{"formula": "Ta₅V", "sg": "Cmcm", "xc": "r²SCAN", "formation energy [eV/atom]": 0.04}
{"formula": "Sr₂Au₄GaSi₃", "sg": "P-4m2", "xc": "r²SCAN", "unscreened Drude plasma energy [eV]": 5.54, "smallest principal Drude plasma energy ħω_p [eV]": 5.12, "first (lowest) plasmon energy [eV]": 13.25, "LSPR quality factor −ε′/ε″ (λ = 633 nm)": 0.26, "total solar absorptance of an opaque surface [%]": 37, "VLT (10 nm film) [%]": 30}